Simulation summary

## tetragonal TaNbP2O10 (P4mm, tetragonal)
SevenNet-l3i5+D3(BJ) (machine-learned potential) results
formation energy per atom: -2.5 eV per atom

## monoclinic InAlO3 (Cm, monoclinic)
vdW-DF-C09 results
formation energy per atom: -2.3 eV per atom

## orthorhombic SnGeSc2Sb2S8 (C222, orthorhombic)
PBEsol results
formation energy per atom: -0.8 eV per atom

## berndtite (stannic sulfide) (P-3m1, trigonal), atomically thin sheet, thickness 1 layer
PET-MAD-S 1.6 (machine-learned potential) results
remark: doubtful: it includes the strain energy of another functional's geometry
formation energy per atom: -0.5 eV per atom

## NaP2BiSe6 (P21)
optB88-vdW results
remark: doubtful: it includes the strain energy of another functional's geometry
formation energy per atom: -0.4 eV per atom

## Ta3Nb3C2N4 (Cm)
PBEsol results
remark: doubtful: it includes the strain energy of another functional's geometry
formation energy per atom: -1.1 eV per atom

## rhombohedral CoPd (R-3m, rhombohedral)
PBEsol results
formation energy per atom: 0.1 eV per atom

## ZrRuN2 (R-3m)
PET-OMat-S+D3(BJ) (machine-learned potential) results
formation energy per atom: -0.9 eV per atom

## tetragonal yttrium nickel borocarbide (I4/mmm, tetragonal)
PBEsol results
formation energy per atom: -0.6 eV per atom

## SnSiC2 (Imm2)
PBEsol results
remark: doubtful: it includes the strain energy of another functional's geometry
formation energy per atom: 0.7 eV per atom

## trigonal InGaP2 (P3m1, trigonal)
MACE-MPA-0 (machine-learned potential) results
formation energy per atom: -0.3 eV per atom

## tetragonal Fe3RuZn2Ge2 (I4mm, tetragonal)
PBE results
formation energy per atom: 0.0 eV per atom

## antifluorite diiridium phosphide
r2SCAN results
remark: doubtful: it includes the strain energy of another functional's geometry
formation energy per atom: -0.5 eV per atom

## Mg5HgSTe2Se3 (Cm)
MACE-MPA-0 (machine-learned potential) results
formation energy per atom: -1.0 eV per atom

## rhombohedral Na2TaNbO6 (R3, rhombohedral)
PBE results
formation energy per atom: -2.6 eV per atom

## monoclinic CoNiGeSi (P2_1, monoclinic)
LDA results
remark: doubtful: it includes the strain energy of another functional's geometry
formation energy per atom: -0.3 eV per atom